{"compound": "Nb7Au", "space_group": "P4/mmm", "system": "Ta substituting for Nb (site 3 of 3), 1 in 28", "method": "PET-MAD-S 1.6 (machine-learned potential)", "substitution energy E_sub [eV]": -0.01}